Computed values

Calculations on the aqueous process that converts H2O + In(OH)2(OInF2(H2O))(H2O) to InF2(OH)(H2O) + In(OH)3(H2O) (pure water as a continuum only, non-dissociated solutes at 1 mol/L) with ωB97M-V/SMD//B3LYP-D4 (remark: checked against only a few measurements) yield a Gibbs energy of reaction at 25 °C of 40.4 kJ/mol and an electronic energy of reaction of 69.8 kJ/mol.